{"compound": "Zn(C2H5)2 adsorbed on Ru(0001) precovered with 5.9 Cl per nm²", "system": "1.02 nm² cell", "method": "RPBE//rev-vdW-DF2", "remark": "the same calculation in rev-vdW-DF2 missed its lab check on clean surfaces; an adsorbed state may be short-lived; only a state on top of the layer, and a chemisorbed one may have been missed", "E_ads (negative if bound) [eV]": 0.33}
{"compound": "MoO2I2 adsorbed on Mo(110) precovered with 14.3 Zn per nm²", "system": "1.12 nm² cell", "method": "optB88-vdW//rev-vdW-DF2", "remark": "the same calculation in rev-vdW-DF2 missed its lab check on clean surfaces; an adsorbed state may be short-lived; it may split as it lands", "E_ads (negative if bound) [eV]": -1.72, "ΔE_ads relative to the clean surface (positive = weaker adsorption) [eV]": 4.42}
{"compound": "acetylacetone (enol) adsorbed on amorphous Si3N4 with 4.3 F and 4.3 NH per nm²", "system": "coverage 0.86 per nm², intact", "method": "r2SCAN+rVV10", "remark": "not checked against measurements; one small patch, and a learned potential made the glass; the surface is metastable, as it has a lower form", "adsorption energy E_ads (negative = exothermic) [eV]": -0.84}
{"compound": "HBr on GaAs(100)-(2×2) whose top layer is As dimers, each capped by one H", "system": "coverage 0.78 per nm², intact", "method": "rev-vdW-DF2//r2SCAN+rVV10", "remark": "not checked against measurements", "adsorption energy E_ads (negative = exothermic) [eV]": -0.31}
{"compound": "IrF6 adsorbed on Ir(211) precovered with 7.3 O per nm²", "system": "1.09 nm² cell", "method": "r2SCAN+rVV10//rev-vdW-DF2", "remark": "the same calculation in rev-vdW-DF2 missed its lab check on clean surfaces; the layer rearranges into a higher form than its reference, and a lower one may exist", "E_ads (negative if bound) [eV]": -2.32}
{"compound": "Pt(MeCp)Me3 adsorbed on bare hexagonal La2O3(0001)", "system": "coverage 0.83 per nm², intact", "method": "ωB97M-V//r2SCAN+rVV10", "remark": "not checked against measurements", "adsorption energy E_ads (negative = exothermic) [eV]": -0.83}
{"compound": "CoCp2 adsorbed on amorphous HfO2 with 6.7 F per nm²", "system": "coverage 0.84 per nm², intact", "method": "rev-vdW-DF2//r2SCAN+rVV10", "remark": "not checked against measurements; one small patch, and a learned potential made the glass; the surface is metastable, as it has a lower form", "adsorption energy E_ads (negative = exothermic) [eV]": -0.96}
{"compound": "Si2Cl6 adsorbed on Si-terminated Mo3Si(110) precovered with 8.9 Si per nm²", "system": "1.35 nm² cell", "method": "rev-vdW-DF2", "remark": "this method missed its lab check on clean surfaces", "E_ads (negative if bound) [eV]": -0.61}
{"compound": "SiHCl3 adsorbed on Ni/Si-terminated NiSi(111) precovered with 8.6 CO per nm²", "system": "1.16 nm² cell", "method": "RPBE//rev-vdW-DF2", "remark": "the same calculation in rev-vdW-DF2 missed its lab check on clean surfaces; the surface itself rearranges", "E_ads (negative if bound) [eV]": 0.36, "ΔE_ads relative to the clean surface (positive = weaker adsorption) [eV]": 0.15}
{"compound": "CH3 adsorbed on Al-terminated γ-TiAl(110) precovered with 3.7 CH3CH(CH3)O per nm²", "system": "1.37 nm² cell", "method": "rev-vdW-DF2", "remark": "this method missed its lab check on clean surfaces; the search may have missed a lower arrangement of the layer", "E_ads (negative if bound) [eV]": -1.93, "ΔE_ads relative to the clean surface (positive = weaker adsorption) [eV]": -0.06}
{"compound": "EtCpH adsorbed on Al-terminated NiAl(100)", "system": "EtCpH: 1-ethylcyclopentadiene", "method": "RPBE//rev-vdW-DF2", "remark": "the same calculation in rev-vdW-DF2 missed its lab check", "E_ads (negative if bound) [eV]": -1.30, "E_form using CH4 gas and H2 gas as references [eV]": 6.64}
{"compound": "OH adsorbed on hydroxylated MgO(111), with 13.1 bridging OH per nm²", "system": "coverage 1.09 per nm², intact", "method": "r2SCAN+rVV10", "remark": "not checked against measurements; the gap nearly closes, so it's sensitive to the cell and method", "adsorption energy E_ads (negative = exothermic) [eV]": -0.65}
{"compound": "Al(CH3)Cl2 adsorbed on Al-terminated Ni2Al3(10-11)", "method": "r2SCAN+rVV10//rev-vdW-DF2", "remark": "the same calculation in rev-vdW-DF2 missed its lab check", "E_ads (negative if bound) [eV]": -2.47, "E_f (vs. Al(s), CH4(g), HCl(g), H2(g)) [eV]": -4.02}
{"compound": "OH adsorbed on bare InAs(110)", "system": "coverage 0.64 per nm², intact", "method": "HSE06-D3//r2SCAN+rVV10", "remark": "the same calculation in r2SCAN+rVV10 missed its lab check", "adsorption energy E_ads (negative = exothermic) [eV]": -2.03}
{"compound": "SiH4 at Si-terminated WSi2(112) (tetragonal polymorph) precovered by 9.6 CO per nm²", "system": "1.24 nm² cell", "method": "optB88-vdW//rev-vdW-DF2", "remark": "the same calculation in rev-vdW-DF2 missed its lab check on clean surfaces; the surface itself rearranges; the layer rearranges into a lower form than its reference; the layer has a lower arrangement that the search missed; the search may have missed a lower arrangement of the layer; may include a further rebuilding of the surface; the layer is metastable", "E_ads (negative if bound) [eV]": -0.26, "ΔE_ads relative to the clean surface (positive = weaker adsorption) [eV]": 0.02}
{"compound": "SiH2Cl2 adsorbed on Si-terminated PtSi(011) (axes b < a < c) precovered with 3.8 CH3 per nm²", "system": "1.58 nm² cell", "method": "RPBE//rev-vdW-DF2", "remark": "the same calculation in rev-vdW-DF2 missed its lab check on clean surfaces", "E_ads (negative if bound) [eV]": 0.19, "ΔE_ads relative to the clean surface (positive = weaker adsorption) [eV]": -0.03}
{"compound": "Ta(NMe2)5 adsorbed on bare GaN(10-10)", "system": "coverage 0.55 per nm², intact", "method": "ωB97M-V//r2SCAN+rVV10", "remark": "not checked against measurements; at best metastable, as a reacted form is lower in r2SCAN+rVV10", "adsorption energy E_ads (negative = exothermic) [eV]": -2.78}
{"compound": "SiH4 adsorbed on Si-terminated C54-TiSi2(111) precovered with 3.9 (Cp) per nm²", "system": "1.82 nm² cell", "method": "RPBE//rev-vdW-DF2", "remark": "the same calculation in rev-vdW-DF2 missed its lab check on clean surfaces; the layer has a lower arrangement that the search missed", "E_ads (negative if bound) [eV]": 0.15}
{"compound": "AlH2(N(CH3)2) adsorbed on Al-terminated D023-ZrAl3(110)", "method": "RPBE//rev-vdW-DF2", "remark": "the same calculation in rev-vdW-DF2 missed its lab check", "E_ads (negative if bound) [eV]": -1.65, "E_f (vs. Al(s), CH4(g), NH3(g), H2(g)) [eV]": 1.12}
{"compound": "Cl adatom on Rh(100)", "method": "RPBE//rev-vdW-DF2", "remark": "the same calculation in rev-vdW-DF2 missed its lab check", "E_ads (negative if bound) [eV]": -3.16, "E_form using HCl gas and H2 gas as references [eV]": -0.96}
{"compound": "H2O2/r-SnO2(110) (clean)", "system": "coverage 0.78 per nm², intact", "method": "rev-vdW-DF2//r2SCAN+rVV10", "remark": "depends on the slab's thickness; at best metastable, as a reacted form is lower in r2SCAN+rVV10", "adsorption energy E_ads (negative = exothermic) [eV]": -1.40}
{"compound": "CoCp(CO)2 adsorbed on Si-terminated CoSi2(111) precovered with 2.7 N(CH3)2 per nm²", "system": "1.49 nm² cell", "method": "r2SCAN+rVV10//rev-vdW-DF2", "remark": "the same calculation in rev-vdW-DF2 missed its lab check on clean surfaces", "E_ads (negative if bound) [eV]": -1.46, "ΔE_ads relative to the clean surface (positive = weaker adsorption) [eV]": 0.16}
{"compound": "Ni(CO)4 adsorbate on Si-terminated NiSi2(111) bearing 5.2 H atoms nm⁻²", "system": "1.15 nm² cell", "method": "rev-vdW-DF2", "remark": "this method missed its lab check on clean surfaces; an adsorbed state may be short-lived", "E_ads (negative if bound) [eV]": -0.37, "ΔE_ads relative to the clean surface (positive = weaker adsorption) [eV]": 0.00}
{"compound": "IrF6 adsorbed on Al/Ir-terminated IrAl(110) precovered with 3.9 C2H5 per nm²", "system": "1.02 nm² cell", "method": "optB88-vdW//rev-vdW-DF2", "remark": "the same calculation in rev-vdW-DF2 missed its lab check on clean surfaces", "E_ads (negative if bound) [eV]": -5.10}